{"compound": "rutile stannic oxide", "system": "Zn–Zn defect pair (Zn_Sn–Zn_Sn), charge -3, spin 1/2, about Cs symmetry, nucleus: Zn with 6 O at 2.05 to 2.21 Å, part of the defect, 2.21 Å from the atom with the most spin", "method": "HSE06", "remark": "the isotropic part lacks core polarization", "principal ⁶⁷Zn hyperfine value (smallest in size) [MHz]": -7.38, "principal ⁶⁷Zn hyperfine value (middle in size) [MHz]": -7.45, "principal ⁶⁷Zn hyperfine value (largest in size) [MHz]": -8.38}